Computed values

r2SCAN+rVV10 run on BaAuN in C2/m finished: E_form = -0.69 eV atom⁻¹
DFT (r2SCAN) run on Au4PtSc5 in P4/mmm, No. 123 finished: E_form = -0.95 eV atom⁻¹
r2SCAN+rVV10 run on UOI3 in C2/m, No. 12 finished: E_form = -1.67 eV atom⁻¹
r2SCAN+rVV10 run on ScHgNaBr6 in P-31c, No. 163 finished: E_form = -1.42 eV atom⁻¹
r2SCAN+rVV10 run on C6H18Cl4CoN2 in P-1 finished: E_form = -0.43 eV atom⁻¹
DFT (r2SCAN) run on MoDyO4Cl in C2/m, No. 12 finished: E_form = -2.75 eV atom⁻¹
DFT (r2SCAN) run on Fe3Pd4Au in Pmma finished: E_form = -0.09 eV atom⁻¹
DFT (r2SCAN) run on Co3Fe5 in Imm2, No. 44 finished: E_form = -0.15 eV atom⁻¹
DFT (r2SCAN) run on ZnPtNi2Sc4 in R-3m, No. 166 finished: E_form = -0.67 eV atom⁻¹
DFT (r2SCAN) run on Y7AsS5 in Cmcm, No. 63 finished: E_form = -2.01 eV atom⁻¹
DFT (r2SCAN) run on Sr2H2Po in I4/mmm finished: E_form = -1.11 eV atom⁻¹
DFT (r2SCAN) run on Co3Mn5 in Cmmm, No. 65 finished: E_form = -0.16 eV atom⁻¹
DFT (r2SCAN) run on WCaSr2O6 in I4/m, No. 87 finished: E_form = -3.04 eV atom⁻¹
DFT (r2SCAN) run on Pr6Si4S17 in P-1, No. 2 finished: E_form = -1.71 eV atom⁻¹
r2SCAN+rVV10 run on KNa3Cl4 in Cmmm finished: E_form = -2.16 eV atom⁻¹
DFT (r2SCAN) run on Co2ZrHf3 in Fmm2, No. 42 finished: E_form = -0.20 eV atom⁻¹